DFT results

With LAK on r2SCAN geometries, we obtain for an O atom (neighbours Ga at 1.79 Å (which has 3 O), Zn at 1.94 Å (5 O), Zn at 1.97 Å (4 O); 2.89 Å from the defect) at an O vacancy (charge +1; the missing O was bonded to 3 Ga; nearest metals Ga at 1.6 Å, Ga at 1.9 Å, Ga at 2.7 Å, Zn at 3.2 Å and Zn at 3.2 Å) in amorphous Ga-Zn oxide (Ga:Zn = 1:1) (remark: a learned potential made the glass; this form is never the stable one in HSE06) a s-projected atomic spin population (PAW sphere) of 0.003 electrons and a p contribution to the atom's net spin in its projector augmented-wave (PAW) sphere of 0.086 electrons.
Calculations on a Zn atom (neighbours O at 1.85, 1.90 and 1.93 Å; nearest metal Ga at 3.01 Å; 2.41 Å from the defect) at an O vacancy holding one H (charge 0; as H on metal; the missing O was bonded to 2 In and 1 Zn; nearest metals In at 1.9 Å, In at 2.3 Å, Zn at 2.4 Å, In at 3.2 Å and Zn at 3.3 Å) in a-InGaZnO₄ at a low density of 5.53 g/cm³ with r2SCAN (remark: a learned potential made the glass; this form is never the stable one in HSE06) yield a s-projected atomic spin population (PAW sphere) of 0.000 electrons, a p contribution to the atom's net spin in its projector augmented-wave (PAW) sphere of 0.003 electrons and a d-orbital spin population in the atom's PAW sphere of 0.005 electrons.
With r2SCAN, we obtain for an O atom (neighbours Ga at 1.88 Å (which has 4 O), Zn at 1.95 Å (3 O), Zn at 2.23 Å (4 O), In at 2.23 Å (6 O); 2.42 Å from the defect) at an O vacancy (charge +1; the missing O was bonded to 2 In and 2 Zn; nearest metals Zn at 1.8 Å, Zn at 1.9 Å, In at 2.2 Å, In at 2.6 Å and Ga at 3.3 Å) in amorphous InGaZnO_x (In/Ga/Zn molar ratio 2/1/2) (remark: a learned potential made the glass; it may ionize in a larger cell; this form is never the stable one in HSE06) a s-projected atomic spin population (PAW sphere) of 0.006 electrons and a p contribution to the atom's net spin in its projector augmented-wave (PAW) sphere of 0.040 electrons.
With HSE06 on r2SCAN geometries, we obtain for an H atom (nearest O at 0.996 and 2.70 Å; its O has Ga at 1.91 Å (which has 5 O), Ga at 2.02 Å (6 O), Ga at 2.33 Å (5 O)) at interstitial H (charge 0; as a hydroxyl; nearest metals Ga at 2.1 Å, Ga at 2.5 Å, Ga at 2.6 Å, Ga at 3.0 Å and Ga at 3.0 Å) in am-Ga₂O₃ (remark: a learned potential made the glass; it may ionize in a larger cell; this form is never the stable one in HSE06) a s-projected atomic spin population (PAW sphere) of 0.000 electrons.
Calculations on an O atom (neighbours Ga at 1.85 Å (which has 4 O), Zn at 1.89 Å (4 O), In at 2.10 Å (4 O); 3.13 Å from the defect) at an O vacancy (charge +1; the missing O was bonded to 1 In, 1 Ga and 1 Zn; nearest metals Ga at 1.6 Å, In at 2.0 Å, Zn at 2.4 Å, Zn at 3.2 Å and Zn at 3.3 Å) in amorphous InGaZnO_x (In/Ga/Zn molar ratio 1/1/2) with HSE06 on r2SCAN geometries (remark: a learned potential made the glass; this form is never the stable one in HSE06) yield a s-projected atomic spin population (PAW sphere) of 0.005 electrons and a p contribution to the atom's net spin in its projector augmented-wave (PAW) sphere of 0.044 electrons.
With r2SCAN, we obtain for an O atom (neighbours In at 2.15 Å (which has 6 O), In at 2.18 Å (5 O), In at 2.20 Å (4 O), In at 2.56 Å (6 O); 3.33 Å from the defect) at an O vacancy (charge +1; the missing O was bonded to 3 In; nearest metals In at 2.1 Å, In at 2.5 Å, In at 2.6 Å, In at 3.1 Å and In at 3.3 Å) in amorphous In-Zn oxide (In:Zn = 5:1) (remark: a learned potential made the glass; it may ionize in a larger cell; this form is never the stable one in HSE06) a s-projected atomic spin population (PAW sphere) of 0.008 electrons and a p contribution to the atom's net spin in its projector augmented-wave (PAW) sphere of 0.049 electrons.
Calculations on an O atom (neighbours Zn at 1.96 Å (which has 3 O), Zn at 2.01 Å (3 O), Zn at 2.03 Å (4 O), Zn at 2.20 Å (4 O); 2.89 Å from the defect) at an O vacancy (charge +1; the missing O was bonded to 4 Zn; nearest metals Zn at 1.6 Å, Zn at 2.1 Å, Zn at 2.7 Å, Zn at 2.7 Å and Ga at 3.2 Å) in a-Ga-Zn-O (cation ratio Ga:Zn = 1:5) with HSE06 on r2SCAN geometries (remark: a learned potential made the glass; this form is never the stable one in HSE06) yield a s-projected atomic spin population (PAW sphere) of 0.008 electrons and a p contribution to the atom's net spin in its projector augmented-wave (PAW) sphere of 0.050 electrons.
With LAK on r2SCAN geometries, we obtain for an H atom (neighbours Ga at 1.55 Å (which has 3 O); nearest O at 2.74 and 2.85 Å) at an O vacancy holding one H (charge 0; as H on metal; the missing O was bonded to 2 Ga and 2 Zn; nearest metals Ga at 1.8 Å, Zn at 2.6 Å, Zn at 2.8 Å, Zn at 3.3 Å and Ga at 3.4 Å) in a-Ga-Zn-O (cation ratio Ga:Zn = 1:2) (remark: a learned potential made the glass; this form is never the stable one in HSE06) a s-projected atomic spin population (PAW sphere) of 0.002 electrons.
Calculations on an In atom (neighbours O at 2.11, 2.11, 2.18, 2.22, 2.24 and 2.28 Å; nearest metal Zn at 3.13 Å; 4.56 Å from the defect) at interstitial H (charge 0; as H on metal; nearest metals Zn at 1.8 Å, In at 2.0 Å, In at 2.7 Å, Zn at 2.9 Å and Zn at 3.6 Å) in amorphous In-Ga-Zn oxide (In:Ga:Zn = 5:1:3) with r2SCAN (remark: a learned potential made the glass; the structure isn't a minimum in HSE06; this form is never the stable one in HSE06) yield a s-projected atomic spin population (PAW sphere) of -0.001 electrons, a p contribution to the atom's net spin in its projector augmented-wave (PAW) sphere of 0.001 electrons and a d-orbital spin population in the atom's PAW sphere of 0.003 electrons.
Calculations on a Ga atom (neighbours O at 1.83, 1.83, 1.85 and 1.90 Å; nearest metal Ga at 2.98 Å; 3.55 Å from the defect) at interstitial H (charge 0; as H on metal; nearest metals Zn at 1.7 Å, Zn at 1.9 Å, Zn at 2.7 Å, In at 2.8 Å and Zn at 2.8 Å) in amorphous In-Ga-Zn oxide (In:Ga:Zn = 1:3:2) with HSE06 on r2SCAN geometries (remark: a learned potential made the glass; this form is never the stable one in HSE06) yield a s-projected atomic spin population (PAW sphere) of -0.001 electrons, a p contribution to the atom's net spin in its projector augmented-wave (PAW) sphere of 0.000 electrons and a d-orbital spin population in the atom's PAW sphere of 0.001 electrons.
Calculations on a Ga atom (neighbours O at 1.84, 1.85, 1.85 and 1.96 Å; nearest metal Ga at 3.04 Å; 4.51 Å from the defect) at an O vacancy (charge +1; the missing O was bonded to 3 Ga; nearest metals Ga at 1.6 Å, Ga at 2.0 Å, Ga at 2.1 Å, Zn at 3.1 Å and Ga at 3.1 Å) in a-Ga-Zn-O (cation ratio Ga:Zn = 5:1) with r2SCAN (remark: a learned potential made the glass; this form is never the stable one in HSE06) yield a s-projected atomic spin population (PAW sphere) of 0.006 electrons, a p contribution to the atom's net spin in its projector augmented-wave (PAW) sphere of 0.003 electrons and a d-orbital spin population in the atom's PAW sphere of 0.001 electrons.
With r2SCAN, we obtain for a Ga atom (neighbours O at 1.88, 1.89, 1.94, 1.98 and 1.99 Å; nearest metal Ga at 2.80 Å; 2.9 Å from the defect) at interstitial H (charge 0; as H on metal; nearest metals Ga at 2.1 Å, Ga at 2.2 Å, Ga at 2.9 Å, Ga at 2.9 Å and In at 3.1 Å) in a-In-Ga-O (cation ratio In:Ga = 1:5) (remark: a learned potential made the glass; the structure isn't a minimum in HSE06; this form is never the stable one in HSE06) a s-projected atomic spin population (PAW sphere) of -0.002 electrons, a p contribution to the atom's net spin in its projector augmented-wave (PAW) sphere of -0.002 electrons and a d-orbital spin population in the atom's PAW sphere of 0.001 electrons.
With LAK on r2SCAN geometries, we obtain for an In atom (neighbours O at 2.09, 2.10, 2.13, 2.15 and 2.32 Å; nearest metal Zn at 2.90 Å; 4.39 Å from the defect) at interstitial H (charge 0; as H on metal; nearest metals Zn at 1.7 Å, Zn at 2.2 Å, Zn at 2.6 Å, In at 2.6 Å and Zn at 2.6 Å) in a-In-Zn-O (cation ratio In:Zn = 1:5) (remark: a learned potential made the glass; this form is never the stable one in HSE06) a s-projected atomic spin population (PAW sphere) of 0.002 electrons, a p contribution to the atom's net spin in its projector augmented-wave (PAW) sphere of 0.003 electrons and a d-orbital spin population in the atom's PAW sphere of 0.001 electrons.
Calculations on an In atom (neighbours O at 2.05, 2.09, 2.10, 2.13 and 2.54 Å; nearest metal Ga at 3.08 Å; 5.06 Å from the defect) at an O vacancy (charge +1; the missing O was bonded to 3 Ga; nearest metals Ga at 2.0 Å, Ga at 2.1 Å, Ga at 2.4 Å, Ga at 2.8 Å and Ga at 3.3 Å) in a-In-Ga-O (cation ratio In:Ga = 1:2) with LAK on r2SCAN geometries (remark: a learned potential made the glass; this form is never the stable one in HSE06) yield a s-projected atomic spin population (PAW sphere) of 0.007 electrons, a p contribution to the atom's net spin in its projector augmented-wave (PAW) sphere of 0.004 electrons and a d-orbital spin population in the atom's PAW sphere of 0.001 electrons.
With HSE06 on r2SCAN geometries, we obtain for a Ga atom (neighbours O at 1.80, 1.88, 1.88 and 1.89 Å; nearest metal Ga at 2.90 Å; 2.35 Å from the defect) at an O vacancy holding two H (charge +1; as H2; the missing O was bonded to 2 In, 1 Ga and 1 Zn; nearest metals Zn at 2.3 Å, In at 2.3 Å, In at 2.5 Å, Ga at 2.5 Å and In at 3.3 Å) in amorphous InGaZnO_x (In/Ga/Zn molar ratio 1/2/1) (remark: a learned potential made the glass; this form is never the stable one in HSE06) a s-projected atomic spin population (PAW sphere) of 0.003 electrons, a p contribution to the atom's net spin in its projector augmented-wave (PAW) sphere of 0.004 electrons and a d-orbital spin population in the atom's PAW sphere of 0.004 electrons.
Calculations on an In atom (neighbours O at 2.08, 2.12, 2.14, 2.14 and 2.20 Å; nearest metal Zn at 3.24 Å; 4.13 Å from the defect) at interstitial H (charge 0; as H on metal; nearest metals Zn at 1.7 Å, Zn at 1.7 Å, Ga at 2.5 Å, Zn at 2.9 Å and In at 3.4 Å) in amorphous InGaZnO_x (In/Ga/Zn molar ratio 1/3/6) with r2SCAN (remark: a learned potential made the glass; the structure isn't a minimum in HSE06; this form is never the stable one in HSE06) yield a s-projected atomic spin population (PAW sphere) of -0.001 electrons, a p contribution to the atom's net spin in its projector augmented-wave (PAW) sphere of 0.001 electrons and a d-orbital spin population in the atom's PAW sphere of 0.001 electrons.
With HSE06 on r2SCAN geometries, we obtain for an In atom (neighbours O at 2.05, 2.11, 2.14, 2.15 and 2.38 Å; nearest metal In at 3.25 Å; 5.52 Å from the defect) at an O vacancy (charge +1; the missing O was bonded to 4 In; nearest metals In at 2.2 Å, In at 2.2 Å, In at 2.3 Å, In at 2.3 Å and Ga at 3.8 Å) in amorphous InGaZnO_x (In/Ga/Zn molar ratio 3/1/1) (remark: a learned potential made the glass; it may ionize in a larger cell; this form is never the stable one in HSE06) a s-projected atomic spin population (PAW sphere) of 0.003 electrons, a p contribution to the atom's net spin in its projector augmented-wave (PAW) sphere of 0.002 electrons and a d-orbital spin population in the atom's PAW sphere of 0.000 electrons.
Calculations on a Zn atom (neighbours O at 1.91, 1.94, 2.05 and 2.08 Å; H at 1.99 Å; nearest metal In at 2.99 Å; 1.99 Å from the defect) at interstitial H (charge 0; as H on metal; nearest metals Zn at 2.0 Å, In at 2.2 Å, Zn at 2.6 Å, In at 2.8 Å and In at 3.1 Å) in amorphous InGaZnO_x (In/Ga/Zn molar ratio 4/1/1) with HSE06 on r2SCAN geometries (remark: a learned potential made the glass; the structure isn't a minimum in HSE06; this form is never the stable one in HSE06) yield a s-projected atomic spin population (PAW sphere) of -0.010 electrons, a p contribution to the atom's net spin in its projector augmented-wave (PAW) sphere of -0.005 electrons and a d-orbital spin population in the atom's PAW sphere of 0.028 electrons.
With LAK on r2SCAN geometries, we obtain for an In atom (neighbours O at 2.10, 2.11, 2.14, 2.19, 2.20 and 2.33 Å; nearest metal Ga at 3.01 Å; 4.39 Å from the defect) at interstitial H (charge 0; as H on metal; nearest metals Zn at 1.7 Å, Zn at 2.3 Å, Ga at 2.9 Å, Ga at 3.2 Å and Ga at 3.3 Å) in amorphous InGaZnO_x (In/Ga/Zn molar ratio 3/2/1) (remark: a learned potential made the glass; the structure isn't a minimum in HSE06; this form is never the stable one in HSE06) a s-projected atomic spin population (PAW sphere) of 0.001 electrons, a p contribution to the atom's net spin in its projector augmented-wave (PAW) sphere of 0.002 electrons and a d-orbital spin population in the atom's PAW sphere of 0.002 electrons.
With HSE06 on r2SCAN geometries, we obtain for an In atom (neighbours O at 2.04, 2.08, 2.09, 2.13 and 2.16 Å; nearest metal Ga at 2.89 Å; 4.88 Å from the defect) at an O vacancy (charge +1; the missing O was bonded to 1 In, 1 Ga and 1 Zn; nearest metals Ga at 1.7 Å, In at 2.0 Å, Zn at 2.5 Å, Ga at 3.2 Å and Ga at 3.5 Å) in amorphous InGaZnO_x (In/Ga/Zn molar ratio 1/4/1) (remark: a learned potential made the glass; this form is never the stable one in HSE06) a s-projected atomic spin population (PAW sphere) of 0.002 electrons, a p contribution to the atom's net spin in its projector augmented-wave (PAW) sphere of 0.001 electrons and a d-orbital spin population in the atom's PAW sphere of 0.001 electrons.
With r2SCAN, we obtain for an In atom (neighbours O at 2.15, 2.22, 2.25, 2.26, 2.28 and 2.31 Å; nearest metal In at 3.31 Å; 4.7 Å from the defect) at an O vacancy (charge +1; the missing O was bonded to 3 In and 1 Ga; nearest metals Ga at 1.9 Å, In at 2.1 Å, In at 2.4 Å, In at 2.5 Å and In at 3.7 Å) in a-In-Ga-O (cation ratio In:Ga = 3:1) (remark: a learned potential made the glass; this form is never the stable one in HSE06) a s-projected atomic spin population (PAW sphere) of 0.004 electrons, a p contribution to the atom's net spin in its projector augmented-wave (PAW) sphere of 0.003 electrons and a d-orbital spin population in the atom's PAW sphere of 0.002 electrons.